First-principles data

Li2GeZrSe4 (P2/m), Cl_Se (next to 1 Ge, 3 Li and 2 Zr), 1 in 16
functional: r²SCAN
a: 6.697 Å
lattice parameter b: 3.874 Å
lattice constant c: 6.883 Å
doped-site bond distance d_avg, averaged over the 6 nearest neighbours: 2.885 Å
change in average atomic volume: -0.148 %

MoNi8 (I4/mmm), neutral Ni vacancy (next to 2 Mo and 10 Ni), 27-atom cell, Mo-rich
functional: HSE
remark: doubtful: it includes the strain energy of another functional's geometry
defect formation energy: 1.60 eV

GaPt3Sr2Si4 (P-4m2), neutral Ga_Si (site 2 of 3), 30-atom cell
functional: TM
density of states within about 0.4 eV of the Fermi energy: 0.388 states/eV per atom

InRh3Mg3 (R-3m), Cu_Rh, 1 in 12
functional: HSE
density of states within about 0.4 eV of the Fermi energy: 0.201 states/eV per atom

fluorite-type Al2Pt(311) surface (Fm-3m), 14.2 Å film
functional: HSE
density of states within about 0.2 eV of the Fermi energy: 0.365 states/eV per atom

AuYSi(10-10) surface (P-62m), 6.0 Å film
functional: HSE
density of states within about 0.2 eV of the Fermi energy: 0.383 states/eV per atom

InSbSe2(11-20) surface (R-3m), 18.7 Å film
functional: TASK
remark: doubtful
E_vac − E_F: 3.74 eV

ZnHg3S4 (P-43m), neutral V_Zn, 32-atom cell, from the pure elements
functional: PET-OMat-S (machine-learned potential)
defect formation energy: 3.49 eV

YSc5S6 (C2/m), (010) surface, 11.0 Å film
functional: HISS+SOC
computed energy band gap: 0.00 eV

Zn4HgSeTe4 (R3m), Al_Hg, 1 in 4
functional: GGA-PBEsol
ΔE_sub: -0.03 eV

AuCu3Ba4As4 (Imm2)
functional: GAM
remark: doubtful: it includes the strain energy of another functional's geometry
formation energy referenced to the P63/mmc phases of BaCuAs and BaAuAs: 4.023 meV atom⁻¹

BiMgBaF(100) surface (P4/nmm), 13.9 Å film
functional: PBEsol+D3
remark: doubtful: it includes the strain energy of another functional's geometry
surface energy γ: 0.83 J/m²

MnCuBr6 (C2/m), Bi_Cu, 1 in 4
functional: r2SCAN+rVV10
density of states within about 0.4 eV of the Fermi energy: 0.362 states/eV per atom
spin polarization ratio near the Fermi energy: 31.31 %
net spin magnetic moment per cell: 16 μB
largest on-site spin moment: 3.597 μB

RuLaSi2(010) surface (P2_1/m), 8.2 Å film
functional: HISS+SOC
density of states within about 0.2 eV of the Fermi energy: 0.284 states/eV per atom

MoW2Nb2(110) surface (Fmm2), 9.1 Å film
functional: HSE
E_vac − E_F: 3.95 eV

Ru5Cu3Ni (Imm2)
functional: r²SCAN
average distance from Ru to its 12 nearest neighbors: 2.616 Å

CuScSe2 (P-3m1)
functional: GGA-PBEsol
C44: 31.01 GPa
Poisson's ratio ν_H in the Hill approximation: 0.319
aggregate compressional wave velocity V_P: 4.741 km/s
S-wave velocity of the polycrystalline material: 2.442 km/s
Debye temperature (elastic): 307.8 K

Ta2Tl3RbS2Br10 (Pmm2)
functional: TPSS
remark: doubtful
reciprocal of the direction-averaged inverse hole effective mass: 1.426 m_e

B2 AlRu (Pm-3m), In_Ru, 1 in 16
functional: r²SCAN
density of states within about 0.4 eV of the Fermi energy: 0.620 states/eV per atom

Ag3ZnAl6 (P-3m1), (10-10) surface, 10.2 Å film
functional: vdW-DF2
remark: doubtful: it includes the strain energy of another functional's geometry
surface energy γ: 0.52 J/m²

CoPSe (P2_13)
functional: GGA-PBEsol
computed max. energy gap near E_F: 0.844 eV
computed HOMO-LUMO energy gap ΔE_HL: 0.844 eV

Ge2STe (Cc), neutral Li_i, 32-atom cell
functional: GGA-PBEsol
computed max. energy gap near E_F: 0.271 eV
computed HOMO-LUMO energy gap ΔE_HL: 0.000 eV

Ga3AuSc4(110) surface (P4/mmm), 11.8 Å film
functional: HSE
remark: doubtful: it includes the strain energy of another functional's geometry
surface energy γ: 1.20 J/m²

VBaN3 (Cmcm)
functional: r²SCAN
remark: doubtful: it includes the strain energy of another functional's geometry
formation energy per atom: -1.03 eV/atom

PdNaKSe2 (Cmc2_1), Ag_Pd, 1 in 6
functional: GGA-PBEsol
net spin magnetic moment per cell: 1 μB
largest on-site spin moment: 0.171 μB

Pb5InCu4Ti6 (Amm2)
functional: HISS
density of states within about 0.4 eV of the Fermi energy: 0.457 states/eV per atom

Al5Ni2Zr (C2/m), Hf_Zr, 1 in 4
functional: r²SCAN
a: 5.643 Å
lattice parameter b: 5.642 Å
lattice constant c: 7.758 Å
doped-site bond distance d_avg, averaged over the 12 nearest neighbours: 2.886 Å
change in average atomic volume: -0.343 %

Zn7S4Se3 (Cm), neutral V_S (site 1 of 4), 28-atom cell
functional: HSE
mean radial displacement of the defect's first coordination shell (positive outward): -0.203 Å
maximum change in position of a host atom: 0.553 Å

LiZrCoGe (F-43m), neutral Co vacancy, 32-atom cell, from the pure elements
functional: GGA-PBEsol
defect formation energy: 2.45 eV

GaIr2Sr2Ge (P4mm)
functional: r²SCAN
atomic volume: 23.4 Å³/atom

In3AlAu4Ti4 (Imm2)
functional: GGA-PBEsol
atomic volume: 17.5 Å³/atom

Ge4Bi3InTe10 (Pm)
functional: r²SCAN
density of states within about 0.4 eV of the Fermi energy: 0.203 states/eV per atom